Relaxed structures from a DFT study of an O vacancy near the interface of orthorhombic HfO2(100) on amorphous SiO2

They can include metastable forms and reference structures, such as a clean host or a free molecule. Learned potentials proposed many of the starting structures, and made any amorphous part.

A periodic cell (Hf50O173Si37, charge +1, net moment 1 μB), relaxed in r2SCAN:
260
Lattice="11.2608 0 0 0.0512 11.2991 0 0 0 25.829" pbc="T T T"
O 9.65 7.997 0.006
O 11.164 10.251 0.042
O 6.702 1.1 0.13
O 2.883 6.031 0.159
O 4.95 7.653 0.196
O 9.272 1.922 0.306
O 0.35 6.79 0.323
O 7.249 8.853 0.259
O 4.869 4.156 0.414
O 2.458 10.927 0.385
Hf 9.092 4.129 0.948
Hf 1.095 4.984 0.941
Hf 2.412 1.854 0.959
Hf 3.542 9.272 1.013
Hf 11.245 8.601 1.19
Hf 6.822 10.703 1.228
Hf 4.641 5.892 1.262
Hf 10.429 0.629 1.432
Hf 5.891 2.81 1.351
Hf 8.207 7.394 1.399
O 8.764 10.713 1.74
O 10.892 3.698 1.844
O 4.212 1.659 1.88
O 6.568 6.198 1.871
O 1.855 8.461 1.887
O 7.675 3.338 2.416
O 5.331 10.104 2.406
O 0.949 1.108 2.46
O 2.049 3.403 2.471
O 3.236 5.618 2.645
O 8.878 5.592 2.573
O 4.161 7.925 2.621
O 9.894 7.918 2.556
O 6.495 1.022 2.687
O 10.997 10.21 2.681
O 0.738 6.136 2.942
O 5.299 4.011 3.03
O 7.481 8.638 2.989
O 9.772 1.638 3.12
O 3.028 10.751 3.062
Hf 4.664 0.475 3.585
Hf 0.279 2.844 3.613
Hf 7.05 5.107 3.638
Hf 2.423 7.347 3.604
Hf 9.239 9.671 3.713
Hf 7.926 1.821 4
Hf 3.432 4.141 3.971
Hf 10.283 6.288 4.013
Hf 5.646 8.547 3.955
Hf 1.262 10.862 3.983
O 10.351 4.228 4.537
O 5.796 6.498 4.467
O 1.259 8.78 4.509
O 8.047 11.068 4.52
O 0.492 1.296 5.046
O 7.27 3.557 5.043
O 9.53 8.078 5.042
O 5.046 10.294 5.013
O 2.715 5.811 5.091
O 6.064 1.302 5.24
O 1.803 3.451 5.199
O 8.442 5.801 5.192
O 3.914 8.045 5.229
O 10.661 10.345 5.255
O 4.642 4.241 5.691
O 0.177 6.515 5.729
O 6.92 8.791 5.683
O 2.499 11.099 5.702
O 9.094 2.014 5.759
Hf 9.062 4.073 6.289
Hf 4.547 6.322 6.267
Hf 0.059 8.606 6.265
Hf 6.803 10.862 6.258
Hf 2.225 1.77 6.373
Hf 10.278 0.623 6.612
Hf 5.822 2.878 6.637
Hf 1.348 5.099 6.645
Hf 8.081 7.395 6.582
Hf 3.629 9.635 6.599
O 4.095 1.736 7.124
O 10.903 3.919 7.145
O 6.391 6.186 7.089
O 1.903 8.535 7.127
O 8.616 10.767 7.149
O 0.793 1.111 7.617
O 9.857 7.92 7.625
O 5.381 10.194 7.631
O 7.6 3.423 7.697
O 3.133 5.623 7.661
O 8.749 5.651 7.81
O 4.255 7.93 7.823
O 10.977 10.165 7.81
O 6.485 1.151 7.902
O 1.961 3.358 7.932
O 0.759 6.214 8.326
O 7.487 8.498 8.326
O 3.046 10.794 8.346
O 9.716 1.728 8.419
O 5.222 3.921 8.403
Hf 4.718 0.634 8.93
Hf 6.917 5.189 8.892
Hf 2.49 7.388 8.859
Hf 9.167 9.692 8.868
Hf 0.157 2.869 8.961
Hf 10.161 6.397 9.171
Hf 1.206 10.764 9.154
Hf 7.879 1.911 9.329
Hf 3.406 4.012 9.342
Hf 5.669 8.656 9.277
O 1.19 8.71 9.638
O 5.655 6.555 9.659
O 10.256 4.324 9.806
O 3.489 1.934 9.946
O 8.185 11.197 9.905
O 0.598 1.207 10.108
O 2.704 5.804 10.23
O 9.548 8.132 10.215
O 5.114 10.427 10.218
O 10.642 10.332 10.341
O 7.257 3.695 10.385
O 8.365 5.946 10.368
O 3.854 8.156 10.494
O 6.128 1.446 10.572
O 1.579 3.518 10.609
O 6.948 8.903 10.941
O 4.615 4.273 11.033
O 11.246 6.529 11.002
O 9.096 2.185 11.128
O 2.235 10.799 11.099
Hf 4.429 6.373 11.418
Hf 0.118 8.625 11.427
Hf 2.158 1.543 11.498
Hf 8.992 4.254 11.478
Hf 6.701 10.917 11.629
Hf 9.967 0.407 11.669
Hf 1.22 5.248 11.843
Hf 8.198 7.53 11.827
Hf 5.883 3.034 12.094
O 6.347 6.325 12.13
O 1.816 8.19 12.268
Hf 3.338 9.463 12.286
O 10.803 3.967 12.493
O 8.438 11.016 12.535
O 0.287 1.469 12.612
O 3.005 5.776 12.809
O 3.477 0.99 12.915
O 9.865 8.152 12.866
O 10.976 10.278 12.911
O 8.752 5.78 12.954
O 5.173 10.338 13.043
O 6.089 1.247 13.086
O 4.595 7.715 13.13
O 1.896 3.265 13.238
O 7.457 3.776 13.196
Si 0.28 2.866 13.407
Si 6.074 7.19 13.549
O 7.266 8.232 13.525
O 4.537 3.402 13.566
Si 4.79 0.494 13.747
O 0.797 5.827 13.762
Si 10.323 9.248 14.002
Si 7.8 5.126 14.124
O 2.718 9.841 14.145
Si 2.28 6.096 14.305
Si 3.159 3.484 14.368
O 6.456 5.969 14.59
O 0.333 8.681 14.805
O 11.001 2.684 14.867
O 9.197 9.604 15.105
O 2.886 4.859 15.16
O 2.569 7.414 15.161
Si 1.903 8.896 15.158
O 4.761 0.661 15.371
O 2.843 2.313 15.445
O 8.696 4.966 15.45
O 0.406 0.288 15.958
Si 11.042 1.752 16.19
Si 4.092 1.809 16.342
O 9.506 7.346 16.397
O 5.028 3.145 16.495
O 9.491 1.541 16.596
Si 9.21 8.935 16.6
Si 9.405 5.762 16.687
O 1.838 9.501 16.675
O 10.8 5.005 17.019
Si 0.608 10.449 17.131
O 0.569 2.616 17.306
O 7.474 3.085 17.251
O 7.786 9.144 17.394
O 10.457 9.652 17.375
Si 6.016 3.589 17.699
Si 8.659 2.174 17.825
O 3.677 1.379 17.855
Si 11.058 3.805 18.095
O 6.076 5.165 18.098
O 8.62 5.572 18.069
O 0.962 11.265 18.486
O 7.992 0.976 18.667
O 9.696 3.103 18.668
Si 7.079 8.909 18.863
O 5.548 2.765 19.008
Si 7.32 5.806 18.96
O 5.466 9.074 19.15
Si 4.253 1.854 19.317
O 0.684 4.322 19.315
O 7.293 7.373 19.266
O 1.289 6.901 19.674
Si 8.431 0.092 19.94
O 7.817 9.927 19.881
Si 0.349 10.941 19.946
O 10.015 0.005 19.98
O 4.73 0.554 20.127
O 0.524 9.361 20.113
Si 1.165 5.433 20.349
O 3.292 2.662 20.369
O 7.466 5.052 20.376
O 3.082 8.752 20.381
Si 1.557 8.233 20.562
Si 4.692 8.796 20.569
O 2.622 5.096 20.933
O 1.005 0.481 21.119
O 5.082 4.368 21.169
O 7.993 0.872 21.262
O 5.183 7.431 21.302
Si 3.576 3.905 21.407
O 0.169 5.52 21.632
Si 4.706 0.183 21.706
Si 6.587 4.618 21.653
O 5.084 9.912 21.685
O 1.123 7.915 22.099
O 7.23 3.265 22.235
O 3.28 0.435 22.368
Si 7.249 1.672 22.408
Si 1.71 0.677 22.54
O 5.758 1.072 22.552
O 6.504 5.77 22.797
Si 0.461 6.604 22.803
Si 5.468 7.016 22.842
O 3.419 3.671 23.017
O 1.431 2.147 23.165
O 4.088 6.684 23.612
O 10.364 6.774 23.66
O 6.182 8.214 23.703
O 1.24 10.898 23.651
O 8.112 1.425 23.765
O 1.607 6.165 23.849
Si 2.56 2.859 24.127
Si 2.821 6.934 24.614
O 3.362 1.759 24.988
O 2.652 8.47 25.119
Si 7.91 1.944 25.25
Si 10.154 6.451 25.244
Si 5.888 8.684 25.198
Si 1.15 11.088 25.233
O 1.904 3.584 25.496
O 10.652 4.798 25.506
O 7.422 3.443 25.618
O 5.208 10.106 25.595
O 0.601 1.256 25.767
O 8.611 5.899 25.801

A periodic cell (Hf50O173Si37, charge +2), relaxed in r2SCAN:
260
Lattice="11.2608 0 0 0.0512 11.2991 0 0 0 25.829" pbc="T T T"
O 6.679 1.122 0.096
O 2.891 6.028 0.145
O 11.164 10.277 0.051
O 4.953 7.652 0.179
O 9.26 1.918 0.313
O 0.353 6.799 0.322
O 7.255 8.846 0.251
O 4.877 4.154 0.402
O 2.47 10.935 0.371
Hf 9.104 4.131 0.944
Hf 1.102 4.993 0.935
Hf 2.416 1.875 0.98
Hf 3.526 9.246 0.96
Hf 4.659 5.894 1.237
Hf 11.24 8.612 1.179
Hf 6.855 10.717 1.166
Hf 10.433 0.64 1.435
Hf 5.891 2.818 1.36
Hf 8.222 7.397 1.394
O 8.775 10.705 1.72
O 10.897 3.69 1.85
O 6.576 6.216 1.87
O 1.849 8.471 1.882
O 4.156 1.767 2.085
O 7.659 3.346 2.415
O 5.393 10.09 2.386
O 0.965 1.121 2.488
O 2.043 3.448 2.474
O 6.514 1.015 2.625
O 8.893 5.587 2.574
O 3.233 5.683 2.616
O 9.906 7.926 2.555
O 4.163 7.963 2.613
O 10.997 10.224 2.686
O 0.743 6.156 2.945
O 5.293 4.073 3.006
O 7.504 8.606 3.006
O 3.03 10.748 3.032
O 9.768 1.645 3.126
Hf 4.726 0.34 3.523
Hf 0.283 2.844 3.623
Hf 7.066 5.11 3.631
Hf 2.423 7.39 3.601
Hf 9.238 9.668 3.717
Hf 3.431 4.231 3.924
Hf 7.916 1.818 3.987
Hf 10.294 6.294 4.014
Hf 5.674 8.492 3.954
Hf 1.258 10.872 3.987
O 5.791 6.479 4.47
O 1.287 8.824 4.532
O 8.018 11.07 4.504
O 10.403 4.238 4.564
O 7.265 3.552 5.033
O 9.536 8.077 5.041
O 5.061 10.234 4.998
O 0.47 1.292 5.084
O 1.944 3.324 5.143
O 2.686 5.802 5.071
O 5.978 1.306 5.181
O 8.449 5.79 5.19
O 3.908 8.02 5.229
O 10.654 10.345 5.256
O 2.625 11.213 5.607
O 4.638 4.229 5.652
O 0.188 6.533 5.729
O 6.931 8.783 5.686
O 9.062 2.007 5.753
Hf 6.784 10.86 6.247
Hf 9.051 4.067 6.298
Hf 4.54 6.307 6.278
Hf 0.042 8.613 6.281
Hf 2.178 1.752 6.471
Hf 10.241 0.618 6.623
Hf 5.814 2.887 6.635
Hf 8.08 7.388 6.588
Hf 3.619 9.635 6.583
Hf 1.323 5.099 6.655
O 4.082 1.777 7.112
O 10.905 3.899 7.135
O 6.386 6.18 7.083
O 1.894 8.574 7.129
O 8.593 10.752 7.134
O 3.114 5.618 7.647
O 9.847 7.913 7.629
O 5.355 10.197 7.61
O 0.745 1.091 7.657
O 7.587 3.425 7.696
O 8.746 5.641 7.81
O 4.239 7.932 7.813
O 10.95 10.162 7.817
O 6.469 1.153 7.867
O 1.93 3.358 7.952
O 0.749 6.212 8.307
O 7.473 8.486 8.323
O 3.009 10.844 8.292
O 9.688 1.733 8.414
O 5.209 3.932 8.387
Hf 4.707 0.638 8.92
Hf 6.91 5.188 8.899
Hf 2.483 7.389 8.863
Hf 9.142 9.688 8.877
Hf 0.129 2.865 8.992
Hf 10.148 6.399 9.182
Hf 1.187 10.756 9.173
Hf 7.858 1.909 9.333
Hf 5.658 8.649 9.277
Hf 3.398 4.005 9.353
O 1.175 8.704 9.635
O 5.64 6.551 9.652
O 10.242 4.328 9.807
O 3.469 1.93 9.934
O 8.143 11.191 9.875
O 0.57 1.202 10.131
O 2.691 5.801 10.223
O 9.534 8.13 10.217
O 5.096 10.427 10.194
O 10.621 10.33 10.347
O 7.246 3.694 10.385
O 8.355 5.945 10.368
O 3.84 8.153 10.482
O 6.105 1.447 10.556
O 1.568 3.513 10.618
O 6.931 8.901 10.934
O 4.604 4.269 11.029
O 11.238 6.525 10.998
O 9.09 2.18 11.116
O 2.228 10.796 11.091
Hf 4.415 6.372 11.419
Hf 0.104 8.62 11.436
Hf 2.149 1.542 11.509
Hf 8.977 4.251 11.489
Hf 6.686 10.916 11.618
Hf 9.976 0.41 11.684
Hf 8.185 7.531 11.836
Hf 1.209 5.246 11.854
Hf 5.871 3.034 12.105
O 6.331 6.325 12.127
O 1.806 8.182 12.26
Hf 3.326 9.459 12.3
O 10.794 3.962 12.495
O 8.428 11.012 12.509
O 0.288 1.468 12.629
O 2.997 5.774 12.809
O 3.472 0.987 12.913
O 9.856 8.149 12.869
O 10.97 10.271 12.915
O 8.738 5.781 12.953
O 5.165 10.336 13.034
O 6.082 1.243 13.076
O 4.581 7.718 13.124
O 1.892 3.266 13.244
O 7.452 3.776 13.194
Si 0.276 2.869 13.421
Si 6.059 7.189 13.55
O 7.25 8.232 13.522
O 4.53 3.401 13.566
Si 4.786 0.49 13.749
O 0.791 5.824 13.767
Si 10.32 9.242 14.011
Si 7.792 5.126 14.131
O 2.705 9.839 14.147
Si 2.276 6.093 14.312
Si 3.155 3.479 14.379
O 6.443 5.966 14.587
O 0.332 8.669 14.804
O 10.997 2.688 14.877
O 9.195 9.605 15.107
O 2.884 4.857 15.164
O 2.571 7.413 15.161
Si 1.898 8.892 15.168
O 4.758 0.655 15.37
O 8.694 4.968 15.449
O 2.845 2.306 15.45
O 0.412 0.287 15.963
Si 11.047 1.751 16.2
Si 4.093 1.8 16.352
O 9.507 7.347 16.391
O 5.032 3.134 16.5
O 9.498 1.538 16.602
Si 9.211 8.935 16.604
Si 9.408 5.763 16.686
O 1.835 9.497 16.681
O 10.803 5.005 17.012
Si 0.609 10.45 17.14
O 0.578 2.618 17.308
O 7.479 3.075 17.259
O 7.787 9.144 17.39
O 10.458 9.652 17.378
Si 6.02 3.578 17.707
Si 8.668 2.172 17.833
O 3.678 1.37 17.864
Si 11.066 3.809 18.093
O 6.078 5.154 18.102
O 8.622 5.57 18.065
O 0.964 11.264 18.494
O 8.012 0.968 18.674
O 9.706 3.106 18.67
Si 7.088 8.908 18.862
O 5.552 2.752 19.015
Si 7.322 5.803 18.956
O 5.477 9.086 19.15
Si 4.255 1.844 19.328
O 0.7 4.331 19.306
O 7.291 7.37 19.259
O 1.322 6.904 19.683
Si 8.449 0.083 19.947
O 7.842 9.914 19.88
O 10.034 0.009 20.013
Si 0.366 10.946 19.962
O 4.725 0.544 20.142
O 0.543 9.366 20.137
Si 1.173 5.434 20.349
O 3.301 2.653 20.388
O 7.478 5.052 20.374
O 3.099 8.768 20.395
Si 1.579 8.237 20.573
Si 4.71 8.8 20.568
O 2.61 5.079 20.974
O 1.037 0.495 21.124
O 5.087 4.379 21.156
O 7.992 0.861 21.263
O 5.194 7.425 21.29
Si 3.59 3.9 21.418
Si 6.593 4.617 21.644
O 0.155 5.53 21.616
Si 4.724 0.171 21.72
O 5.117 9.903 21.694
O 1.149 7.908 22.112
O 7.229 3.263 22.229
O 3.304 0.402 22.408
Si 7.256 1.671 22.402
Si 1.736 0.672 22.548
O 5.768 1.068 22.567
O 6.508 5.762 22.797
Si 0.461 6.598 22.792
Si 5.475 7.009 22.826
O 3.474 3.662 23.038
O 1.491 2.134 23.208
O 4.09 6.686 23.597
O 10.369 6.776 23.657
O 6.194 8.203 23.693
O 1.229 10.905 23.658
O 8.13 1.44 23.76
O 1.599 6.138 23.845
Si 2.622 2.858 24.153
Si 2.817 6.915 24.588
O 3.434 1.789 25.059
O 2.641 8.453 25.101
Si 7.907 1.963 25.236
Si 10.163 6.456 25.237
Si 5.898 8.678 25.18
Si 1.152 11.106 25.235
O 1.927 3.581 25.513
O 10.663 4.799 25.511
O 7.429 3.459 25.626
O 5.216 10.1 25.578
O 0.617 1.274 25.793
O 8.625 5.903 25.803
O 9.655 8.006 25.826

A periodic cell (Hf50O173Si37), relaxed in r2SCAN:
260
Lattice="11.2608 0 0 0.0512 11.2991 0 0 0 25.829" pbc="T T T"
O 9.642 7.989 0.009
O 11.155 10.235 0.037
O 6.694 1.09 0.15
O 2.871 6.027 0.162
O 4.935 7.654 0.214
O 9.263 1.916 0.296
O 0.34 6.779 0.324
O 7.236 8.857 0.269
O 4.849 4.149 0.428
O 2.443 10.925 0.394
Hf 9.073 4.125 0.948
Hf 2.395 1.851 0.957
Hf 1.087 4.969 0.952
Hf 3.547 9.298 1.073
Hf 11.248 8.59 1.194
Hf 4.615 5.887 1.285
Hf 6.793 10.697 1.264
Hf 10.414 0.621 1.432
Hf 5.875 2.8 1.359
Hf 8.193 7.392 1.402
O 4.205 1.625 1.833
O 10.866 3.694 1.84
O 8.749 10.715 1.753
O 6.555 6.189 1.868
O 1.854 8.441 1.888
O 0.934 1.1 2.443
O 7.672 3.324 2.41
O 2.016 3.401 2.433
O 5.3 10.064 2.396
O 8.862 5.591 2.57
O 4.149 7.883 2.637
O 9.887 7.91 2.555
O 6.451 1.022 2.726
O 3.214 5.568 2.655
O 10.996 10.203 2.675
O 0.72 6.119 2.938
O 5.3 3.992 3.04
O 7.473 8.639 2.991
O 3.026 10.716 3.049
O 9.762 1.627 3.115
Hf 4.577 0.56 3.639
Hf 0.278 2.838 3.606
Hf 7.035 5.104 3.638
Hf 2.412 7.305 3.609
Hf 9.24 9.668 3.709
Hf 7.917 1.812 4.003
Hf 3.433 4.058 4.002
Hf 10.269 6.279 4.012
Hf 5.626 8.571 3.952
Hf 1.266 10.864 3.979
O 10.318 4.217 4.52
O 5.797 6.501 4.469
O 1.244 8.756 4.496
O 8.052 11.057 4.522
O 0.476 1.291 5.028
O 7.261 3.555 5.041
O 9.52 8.075 5.042
O 5.032 10.321 5.017
O 2.721 5.809 5.108
O 1.726 3.502 5.205
O 8.432 5.8 5.194
O 3.914 8.052 5.231
O 10.661 10.339 5.248
O 6.107 1.292 5.28
O 4.637 4.25 5.71
O 0.164 6.505 5.725
O 6.906 8.79 5.684
O 2.438 11.036 5.737
O 9.098 2.013 5.759
Hf 0.068 8.599 6.248
Hf 2.285 1.774 6.272
Hf 9.061 4.066 6.279
Hf 4.544 6.328 6.256
Hf 6.812 10.854 6.261
Hf 10.307 0.627 6.599
Hf 5.811 2.865 6.628
Hf 1.358 5.102 6.641
Hf 8.077 7.396 6.576
Hf 3.633 9.633 6.602
O 10.894 3.936 7.147
O 6.388 6.191 7.093
O 1.906 8.507 7.122
O 4.099 1.713 7.15
O 8.625 10.772 7.153
O 0.815 1.12 7.589
O 9.857 7.921 7.621
O 5.391 10.193 7.642
O 7.595 3.42 7.692
O 3.143 5.629 7.674
O 8.744 5.653 7.809
O 4.26 7.932 7.831
O 10.989 10.163 7.797
O 6.49 1.147 7.926
O 1.976 3.369 7.914
O 0.761 6.219 8.335
O 7.492 8.505 8.329
O 9.725 1.729 8.418
O 5.224 3.917 8.409
O 3.061 10.765 8.368
Hf 4.72 0.63 8.934
Hf 0.177 2.866 8.927
Hf 6.914 5.187 8.88
Hf 2.491 7.392 8.854
Hf 9.18 9.694 8.854
Hf 1.209 10.78 9.129
Hf 10.162 6.395 9.159
Hf 7.886 1.912 9.318
Hf 3.405 4.018 9.328
Hf 5.673 8.661 9.274
O 1.198 8.72 9.636
O 5.661 6.558 9.664
O 10.264 4.321 9.802
O 8.206 11.201 9.921
O 3.499 1.938 9.953
O 0.609 1.212 10.096
O 2.709 5.808 10.235
O 9.553 8.133 10.211
O 5.119 10.424 10.234
O 10.652 10.336 10.329
O 7.261 3.695 10.382
O 8.367 5.947 10.365
O 3.859 8.159 10.505
O 6.139 1.444 10.584
O 1.584 3.523 10.6
O 6.956 8.905 10.947
O 4.619 4.276 11.037
O 11.25 6.535 10.999
O 9.096 2.189 11.133
O 2.239 10.805 11.098
Hf 4.438 6.373 11.416
Hf 0.124 8.632 11.413
Hf 2.161 1.546 11.486
Hf 9.001 4.254 11.463
Hf 6.708 10.919 11.633
Hf 9.958 0.409 11.652
Hf 1.224 5.252 11.828
Hf 8.205 7.528 11.817
Hf 5.888 3.035 12.082
O 6.356 6.322 12.132
O 1.816 8.201 12.274
Hf 3.342 9.469 12.27
O 10.808 3.974 12.486
O 8.443 11.022 12.548
O 0.284 1.471 12.601
O 3.004 5.783 12.805
O 3.475 0.997 12.918
O 9.869 8.153 12.86
O 10.975 10.284 12.903
O 8.761 5.779 12.952
O 5.172 10.341 13.048
O 6.09 1.252 13.094
O 4.602 7.711 13.137
O 1.898 3.269 13.23
O 7.458 3.775 13.196
Si 0.283 2.868 13.392
Si 6.083 7.19 13.547
O 7.276 8.229 13.527
O 4.542 3.406 13.568
Si 4.788 0.499 13.744
O 0.794 5.832 13.754
Si 10.32 9.255 13.989
Si 7.805 5.124 14.116
O 2.722 9.846 14.143
Si 2.277 6.103 14.295
Si 3.16 3.492 14.357
O 6.466 5.97 14.593
O 0.326 8.696 14.808
O 11.008 2.695 14.857
Si 1.9 8.905 15.149
O 9.191 9.603 15.097
O 2.883 4.865 15.153
O 2.557 7.419 15.163
O 4.755 0.665 15.372
O 2.84 2.326 15.442
O 8.7 4.963 15.448
O 0.398 0.296 15.947
Si 11.044 1.764 16.177
Si 4.085 1.815 16.336
O 9.495 7.346 16.405
O 5.026 3.147 16.501
O 9.491 1.558 16.582
Si 9.202 8.938 16.591
Si 9.398 5.76 16.686
O 1.829 9.512 16.672
O 10.796 5.013 17.029
Si 0.596 10.457 17.12
O 0.568 2.624 17.298
O 7.473 3.083 17.262
O 7.777 9.147 17.39
O 10.444 9.661 17.367
Si 6.013 3.583 17.707
O 3.664 1.385 17.849
Si 8.664 2.174 17.822
Si 11.06 3.808 18.096
O 6.068 5.157 18.115
O 8.609 5.562 18.068
O 0.929 11.286 18.474
O 8.013 0.963 18.656
O 9.701 3.099 18.67
Si 7.071 8.907 18.859
O 5.548 2.748 19.011
Si 7.317 5.802 18.967
O 5.458 9.061 19.151
Si 4.242 1.848 19.313
O 0.684 4.318 19.32
O 7.297 7.373 19.26
O 1.292 6.894 19.671
Si 8.426 0.089 19.945
O 7.802 9.927 19.88
Si 0.344 10.935 19.94
O 10.058 11.278 20.016
O 4.706 0.54 20.116
O 0.538 9.354 20.067
O 3.288 2.661 20.365
O 7.464 5.061 20.388
Si 1.17 5.428 20.354
O 3.084 8.742 20.396
Si 1.554 8.228 20.557
Si 4.694 8.789 20.579
O 2.634 5.097 20.921
O 1.009 0.463 21.112
O 5.086 4.35 21.174
O 7.972 0.884 21.251
O 5.19 7.43 21.315
Si 3.575 3.9 21.409
O 0.179 5.517 21.639
Si 4.694 0.182 21.7
Si 6.585 4.62 21.667
O 5.093 9.915 21.682
O 1.087 7.928 22.085
O 7.24 3.272 22.244
O 3.27 0.421 22.363
Si 7.237 1.677 22.411
Si 1.701 0.668 22.542
O 5.738 1.093 22.53
O 6.495 5.77 22.809
Si 0.453 6.611 22.81
Si 5.46 7.02 22.863
O 3.401 3.669 23.012
O 1.415 2.145 23.14
O 4.078 6.688 23.62
O 10.353 6.769 23.66
O 6.17 8.218 23.721
O 1.232 10.892 23.651
O 8.083 1.406 23.77
O 1.608 6.192 23.844
Si 2.536 2.854 24.121
Si 2.815 6.954 24.634
O 3.333 1.746 24.966
O 2.647 8.484 25.132
Si 10.143 6.443 25.25
Si 5.868 8.688 25.219
Si 1.142 11.076 25.237
Si 7.893 1.931 25.259
O 1.883 3.584 25.477
O 10.637 4.792 25.502
O 7.405 3.433 25.61
O 5.193 10.112 25.602
O 0.585 1.246 25.754
O 8.595 5.897 25.797
